{"formula": "amorphous Al2O3 surface with 7.2 F atoms per nm²", "case": "reaction Ru(dmbd)(CO)3 → Ru(dmbd)(CO)2* + CO (Ru(dmbd)(CO)3 = tricarbonyl(2,3-dimethylbutadiene)ruthenium), 1.11 nm² supercell", "xc": "r2SCAN+rVV10", "remark": "one patch of a glass that a learned potential made; the slab has a lower form", "dTS(Ru–F) of the bond formed in the reaction [angstrom]": 2.53, "Ru–C separation at the saddle point for the bond that breaks [angstrom]": 2.88, "lower limit of the transition-state imaginary frequency [cm-1]": 65, "zero-point energy of the transition state less that of the separated reactants [eV]": -0.02}